Formula & Case & Theory & Remark & Bond length O-Si [Å] & Bond length O-Si (to the adsorbate) [Å] \\
\hline
α-cristobalite SiO2(101) with 4.9 single silanols per nm² & surface O atom (bonded to Si, and to Si of the adsorbate; 0.1 Å above the adsorbate-free surface's top heavy atom) beside the adsorbed product of the step O-SiHCl2* + NH3 → O-SiHCl(NH2)* + HCl (earlier: SiHCl3 binds at O-H and loses Cl as HCl), coverage 0.61 per nm² & r2SCAN+rVV10 & the product may have lower forms & 1.61 & 1.61 \\